EAM (force field) run on W3Mo3Al2 (space group R32) (remark: without LO-TO splitting) finished: highest-frequency Γ mode without LO–TO splitting = 310 cm-1
PBEsol run on Ti₃Ga₅ (space group Pmmm, no. 47), point defect W_Ti (next to 8 Ga and 4 Ti), substitution level 1/12 finished: substitution energy E_sub = 1.3 eV
r2SCAN run on In₅GaAs₂Sb₄ (space group Pm, no. 6), neutral point defect Sbᵢ, 24-atom supercell finished: density of states N(E) averaged over approximately EF ± 0.4 eV = 0.408 states/eV per atom
PBEsol run on Ta₃Mo₃CN₅ (space group P2, no. 3) finished: bulk modulus K = 366 GPa
r2SCAN run on Pd₄Ag₃, thin film exposing the (101) face, slab thickness ca. 8 Å, Miller indices {771} in the underlying cubic lattice, Zn substitution at the outermost Ag positions finished: density of states N(E) averaged over approximately EF ± 0.2 eV = 0.714 states/eV per atom
MACE-MPA-0 (machine-learned potential) run on TiCu₂Ga(110) slab (space group Fm-3m, no. 225), film thickness 4.2 Å finished: γ_surf = 1.3 J/m^2
PBEsol run on TiMnRhCo(110) slab (space group F-43m, no. 216), film thickness 8.4 Å finished: work function φ = 4.6 eV
r²SCAN+rVV10 run on Fr4AuCl3 (space group Cmmm), neutral Au vacancy, 32-atom cell finished: total spin moment per cell = 1 μ_B, largest local magnetic moment (spin contribution) = 0.022 μ_B
HSE06 run on In₂Au₂Sn(010) slab (space group P2₁/m, no. 11), film thickness 7.1 Å (remark: doubtful: it includes the strain energy of another functional's geometry) finished: γ_surf = 0.7 J/m^2
SevenNet-l3i5 (machine-learned potential) run on V2TiMoS8 (space group Pmm2), neutral Mo-on-V antisite (site 1 of 2), 24-atom cell, from the pure elements (remark: doubtful: it includes the strain energy of another functional's geometry) finished: energy of formation = 0.1 eV
HSE06 run on LiMgH₃(11-20) slab (space group R-3, no. 148), film thickness 9.9 Å finished: z_max − z_min of the slab's atomic positions = 9.174 Å, shortest interatomic distance d_min = 1.830 Å
HISS run on PdZnF₆(11-20) slab (space group R-3, no. 148), film thickness 7.5 Å finished: electron affinity (EA) = 8.0 eV